DFT results

[r2SCANh] SnGe3 (space group P63mc), -0.5% biaxial strain in the (0001) plane (remark: doubtful: the step to a band edge, which was taken from another method's bands, may not hold here): theoretical band gap = 0.00 eV
[optB88-vdW] trigonal ordered NbMoS0.5Se3.5 (space group P3m1), +0.5% biaxial strain in the (0001) plane: theoretical band gap = 0.00 eV
[PBE] rhombohedral Nb5C2N3 (space group R-3m) (remark: doubtful): mean density of states in a window of roughly ±0.2 eV centred on E_F = 0.412 states/eV per atom
[HSE06@PBE] GeBrI, sheet, +0.5% biaxial strain in its plane (remark: doubtful): CBM depth below vacuum = 3.71 eV